Crystal	Symmetry	Method	Result
LiSrNb$_2$O$_6$F	I$\bar{4}$m2	DFT-r2SCAN	EFG V$_{zz}$ (Li) 0.20 ×10²¹ V/m²; EFG asymmetry (Li) 0.00; unsigned quadrupole coupling constant (QCC) of Li 0.198 MHz; highest Li NQR frequency 0.099 MHz; EFG V$_{zz}$ (Sr) -2.62 ×10²¹ V/m²; EFG asymmetry (Sr) 0.00
Mo$_3$Zn$_2$N	P4$_1$32	DFT-r2SCAN	EFG V$_{zz}$ (Mo) 8.88 ×10²¹ V/m²; EFG asymmetry (Mo) 0.46; unsigned quadrupole coupling constant (QCC) of Mo 4.72 MHz; highest Mo NQR frequency 1.37 MHz; EFG V$_{zz}$ (Zn) -2.20 ×10²¹ V/m²; EFG asymmetry (Zn) 0.00
K$_3$Pu$_2$SbTe$_6$	C2/m	r2SCAN+rVV10	EFG V$_{zz}$ (Sb) -3.92 ×10²¹ V/m²; EFG asymmetry (Sb) 0.20; unsigned quadrupole coupling constant (QCC) of Sb 51.4 MHz; highest Sb NQR frequency 15.3 MHz
YScPd$_6$	P4/mmm	DFT-r2SCAN	EFG V$_{zz}$ (Y) 0.09 ×10²¹ V/m²; EFG asymmetry (Y) 0.00; EFG V$_{zz}$ (Sc) -0.14 ×10²¹ V/m²; EFG asymmetry (Sc) 0.00; unsigned quadrupole coupling constant (QCC) of Sc 0.735 MHz; highest Sc NQR frequency 0.157 MHz
HfZr$_2$Ni$_2$Pd$_2$As$_4$	Pm	DFT-r2SCAN	EFG V$_{zz}$ (Hf) -9.47 ×10²¹ V/m²; EFG asymmetry (Hf) 0.69; unsigned quadrupole coupling constant (QCC) of Hf 772 MHz; highest Hf NQR frequency 157 MHz
YZrAu$_4$Zn$_2$	P4/mmm	DFT-r2SCAN	EFG V$_{zz}$ (Y) -0.25 ×10²¹ V/m²; EFG asymmetry (Y) 0.00; EFG V$_{zz}$ (Zr) -0.18 ×10²¹ V/m²; EFG asymmetry (Zr) 0.00; unsigned quadrupole coupling constant (QCC) of Zr 0.753 MHz; highest Zr NQR frequency 0.226 MHz
Tl$_2$ZrF$_6$	P4$_2$/mnm	DFT-r2SCAN	EFG V$_{zz}$ (Tl) 5.63 ×10²¹ V/m²; EFG asymmetry (Tl) 0.93; EFG V$_{zz}$ (Zr) -2.97 ×10²¹ V/m²; EFG asymmetry (Zr) 0.54; unsigned quadrupole coupling constant (QCC) of Zr 12.6 MHz; highest Zr NQR frequency 3.60 MHz
Sc3Zr3MnBi2	P-62m	DFT-r2SCAN	EFG V$_{zz}$ (Sc) -3.24 ×10²¹ V/m²; EFG asymmetry (Sc) 0.43; unsigned quadrupole coupling constant (QCC) of Sc 17.2 MHz; highest Sc NQR frequency 3.62 MHz; EFG V$_{zz}$ (Zr) 2.23 ×10²¹ V/m²; EFG asymmetry (Zr) 0.94